AgBr (P4/nmm, No. 129) by r2SCAN -> electron band mass 0.27 m0; vs measured: AgBr (Fm-3m): electron mass 0.29 m_e (polaron)
CaGeO3 wollastonite (P-1, No. 2) by r2SCAN -> electron band mass 0.47 m0
Cs2CdO2 (Ibam, No. 72) by r2SCAN -> electron band mass 0.37 m0
Mg2ZnP2 (P3m1) by r2SCAN -> electron band mass 0.28 m0
LiAg3Br4 (Pm-3m, No. 221) by r2SCAN+rVV10 -> electron band mass 0.23 m0
PdSeIBr (P-1, No. 2) by r2SCAN+rVV10 -> electron band mass 0.70 m0
W2MoTe2Se4 (Amm2) by r2SCAN+D4 -> electron band mass 0.76 m0
MgGa2Si2O8 (Cmce, No. 64) by r2SCAN -> electron band mass 0.36 m0
GaAl3N4 (Pm) by r2SCAN -> electron band mass 0.30 m0
K3AuSn4 (Pmmn) by r2SCAN+rVV10 -> electron band mass 0.32 m0
Cs2Bi2Al2O7 (P-3m1, No. 164) by r2SCAN -> electron band mass 0.79 m0
Hg2GeO4 (Fddd, No. 70) by r2SCAN+rVV10 -> electron band mass 0.40 m0